At the r2SCAN on r2SCAN+rVV10 geometries level, a freestanding (111)-oriented Hf₀.₅Zr₀.₅O₂ thin film 6 cation layers thick, cut from the ferroelectric orthorhombic Pca2_1 phase (polar axis ∥ c, Hf–Zr alternating planes, 1×2 cell, 2(OH⁻ on +P face + H⁺ on −P face), 2 Y on Hf and 1 V_O per 91 Å² cell, dopants at the +P surface, in its outermost cation layer) (remark: not checked against measurements; includes a lasting rearrangement of the host; sensitive to the arrangement of H) shows a ΔE_vac(doped) − ΔE_vac(undoped) with ΔE_vac taken as positive minus negative polar face of -0.23 eV.